At the r2SCAN level, CdInPSe [R3m, No. 160] (-3% uniaxial strain along [0001]) shows a calculated energy gap of 0.86 eV.